{"compound": "Cd2InVO6", "space_group": "C2/m", "system": "+1% uniaxial strain along [001]", "method": "DFT (PBEsol)", "largest In–ligand distance in the first coordination shell [Å]": 2.193, "mean transverse normal strain [%]": -0.361}
{"compound": "ordered In0.5Al0.5Bi", "space_group": "Pmmm", "method": "DFT (PBE)", "largest In–ligand distance in the first coordination shell [Å]": 3.388}
{"compound": "YSc4InN6", "space_group": "Amm2", "system": "+1.2% biaxial strain in the (001) plane", "method": "DFT (r2SCAN)", "largest In–ligand distance in the first coordination shell [Å]": 2.337, "strain perpendicular to the (001) plane [%]": -1.415}
{"compound": "InGaAlP3", "space_group": "Cm", "system": "+0.5% uniaxial strain along [010]", "method": "DFT (PBEsol)", "largest In–ligand distance in the first coordination shell [Å]": 2.546, "mean transverse normal strain [%]": -0.127}